distorted, bare (100) slab of cubic TaN, surface Ta atom (bonded to 5 N, and to N of the adsorbate; 0.6 Å below the adsorbate-free surface's top heavy atom) beside reacted N2O (split into N2 (on Ta) and O (on Ta)), 0.65 nm⁻² coverage by RPBE ΔSCF on r²SCAN+rVV10 geometries (remark: its lab check passed, but had no case like this; the thin slab distorts; the surface is metastable, as it has a lower form; the slab is probably too thin, so it may be 0.4 eV off; its calibration, in a metal, may not carry over; other products may be lower) -> EB(Ta 4f7/2) (EF = 0, calibrated to one experimental line) 23.69 eV
pristine molybdenum (110) substrate, Ta atom (in C8H24N4Ta; bonded to 4 N, and to 2 Mo of the surface) of reacted Ta(NMe2)5 (split into C8H24N4Ta (on Mo) and C2H6N (on Mo)), 0.89 nm⁻² coverage by PBEsol ΔSCF on r²SCAN+rVV10 geometries (remark: its lab check passed, but had no case like this; its calibration, in a metal, may not carry over; other products may be lower; less sure for a transition metal in a compound) -> EB(Ta 4f7/2) (EF = 0, calibrated to one experimental line) 23.43 eV
amorphous InGaZnO4 with 6.9 OH per nm², Ta atom (bonded to 5 N, and to O of the surface) of intact adsorbed Ta(NMe2)5, coverage 0.86 per nm² by r²SCAN ΔSCF on r²SCAN+rVV10 geometries (remark: its lab check passed, but had no case like this; one small patch, and a learned potential made the glass; the surface is metastable, as it has a lower form; its calibration, in a metal, may not carry over; at best metastable, as a reacted form is lower; less sure for a transition metal in a compound) -> tantalum 4f7/2 ionisation energy referred to the adsorbate-free surface's vacuum level after calibration against a single measured line 29.55 eV
amorphous Si3N4 with 4.3 NH2 and 4.3 NH per nm², Ta atom (bonded to 5 Cl, and to N of the surface) of intact adsorbed TaCl5, coverage 0.86 per nm² by HSE06 ΔSCF on r²SCAN+rVV10 geometries (remark: its lab check passed, but had no case like this; one small patch, and a learned potential made the glass; the surface is metastable, as it has a lower form; its calibration, in a metal, may not carry over; a bond of the surface opens; less sure, as electrons probably drifted into a level that the hole pulls down; less sure for a transition metal in a compound) -> tantalum 4f7/2 ionisation energy referred to the adsorbate-free surface's vacuum level after calibration against a single measured line 30.46 eV